WC gives AgYCs$_{2}$F$_{6}$ (Fm$\bar{3}$m, #225) (under biaxial strain of +1.5% in the (110) plane) a volume of 19 Å³/atom.

DFT-PBE predicts that HfGe$_{2}$SiO$_{8}$ (P3, #143) has a volume of 19 Å³/atom.

SCAN gives TiAl$_{2}$SrO$_{6}$ (I$\bar{4}$2m, #121) a volume of 10 Å³/atom.

PET-OMAD-S (machine-learned potential) predicts that W$_{3}$TaGeSi$_{7}$ (Cm, #8) (uniaxial [010] strain of +4.5%) has a volume of 14 Å³/atom.

Stillinger-Weber (force field) predicts that CdHgTe2 (R3m) has a volume of 34 Å³/atom.

DFT-PBEsol predicts that Co$_{4}$Ir$_{2}$TaW (Amm2, #38) has a volume of 13 Å³/atom.

PET-OMAD-S (machine-learned potential) predicts that ZnMg$_{4}$Sb (R$\bar{3}$m, #166) has a volume of 24 Å³/atom.

PBE+D3 gives Lu$_{2}$AsBi (R$\bar{3}$m, #166) a volume of 26 Å³/atom.

DFT-PBEsol gives TiRuO3 (R3c) (at 5 GPa) a volume of 10 Å³/atom.

PET-OMAD-S (machine-learned potential) gives Cd3Cu3P4 (P-42m) a volume of 19 Å³/atom.

MACE-MPA-0 (machine-learned potential) predicts that CuInO (Aem2, #39) (uniaxial [100] strain of -1.5%) has a volume of 17 Å³/atom.

DFT-PBE predicts that TiScY$_{2}$O$_{6}$ (I4/m, #87) has a volume of 12 Å³/atom.